Formula, System, Theory, Remark, net areal density of Ir atoms added per cycle at 300 °C [atoms/nm²]
iridium thermal ALD on an Ir(100) substrate with [Ir(Cp)(cod)] as precursor and O3 and H2 as first and second co-reactants, "doses: 10 Pa for 2 s then 100 Pa for 10 s then 100 Pa for 10 s, with 5 s purges, cod: 1,5-cyclooctadiene", a mean-field microkinetic model on optB88-vdW//rev-vdW-DF2 (worse than guessing on published processes), "this model missed its lab check; the model has no sink for the precursor's carbon, so any that stays limits growth; self-limited growth", 1.6